DFT results

Calculations on W substituting for Al at the Σ5 (210)[001] symmetric tilt grain boundary in CsCl-type NiAl (one solute atom per 0.73 nm²) with DFT (PBEsol) (remark: not checked against measurements) yield a segregation energy from a substitutional site in bulk NiAl (negative if bound) (most stable site) of -0.82 eV. Calculations on Ti substituting for Al at the coincidence interface of NiAl(110) with two sheets of graphene (one solute atom per 1.04 nm², matched at 9:20 surface cells, rotated by 30°, graphene strained by 0.8% and -1.2%) with RPBE+D4 (remark: not checked against measurements; an idealized interface, with no sites tried inside the graphene) yield a segregation energy from a substitutional site in bulk NiAl (negative if bound) (most stable site) of -0.23 eV. Calculations on Mn substituting for Al at the NiAl(110)/Si-terminated 3C-SiC(111) coincidence interface (solute at an Al site, 3.1 Å from the interface plane, 1.16 nm² of interface per solute atom, matching 10:14 surface unit cells, rotated 10.9°, SiC at 1.4% and -0.6% strain) with DFT (r2SCAN) (remark: not checked against measurements; an idealized interface, with no sites tried inside the SiC) yield a segregation energy from a substitutional site in bulk NiAl (negative if bound) of -0.14 eV. Calculations on Ru substituting for Al at the coincidence interface of NiAl(110) with N-terminated wurtzite AlN(000-1) (substituting on the most open Al site, one solute atom per 0.93 nm², matched at 8:11 surface cells, rotated by 12.4°, AlN strained by 3.7% and -2.7%) with DFT (r2SCAN) (remark: not checked against measurements; an idealized interface, with no sites tried inside the AlN) yield a segregation energy from a substitutional site in bulk NiAl (negative if bound) of 0.78 eV. With DFT (r2SCAN), we obtain for Ta substituting for Ni at the coincidence interface of NiAl(110) with bcc Ta(110) (replacing the most compressed Ni, coverage one solute atom per 0.70 nm², 2:3 matching of surface cells, rotation 0°, Ta strain 0.1% and 0.1%) (remark: not checked against measurements; an idealized interface, with no sites tried inside the Ta) a segregation energy from a substitutional site in bulk NiAl (negative if bound) of 0.06 eV.